DFT results

- Mo-site Al at the symmetric tilt grain boundary with (114) boundary plane and [1-10] tilt axis in C11b MoSi2, area per solute atom of 0.81 nm²: DFT (PBEsol) (remark: not checked against measurements) segregation energy from a substitutional site in bulk MoSi2 (negative if bound) (most stable site) -1.64 eV